Calculated properties

individual iridium atom adsorbed on the (0001) surface of titanium under an equibiaxial compressive strain of 1.5%
functional: GGA-PBEsol
remark: the program warned about an electronic state
distance to the nearest Ti atom (at its lowest site): 2.36 Å
height above the clean surface's outermost atom (at its lowest site): 1.61 Å
magnitude of its Hirshfeld spin moment (at its lowest site): 0.00 μB

single Ag atom adsorbed on clean TiN(100)
functional: r²SCAN+rVV10
remark: the program warned about an electronic state
distance to the nearest Ti atom (at the easiest hop's saddle): 2.67 Å
height above the clean surface's outermost atom (at the easiest hop's saddle): 2.60 Å
Bader charge (at the easiest hop's saddle): -0.41 e
magnitude of its Hirshfeld spin moment (at the easiest hop's saddle): 0.00 μB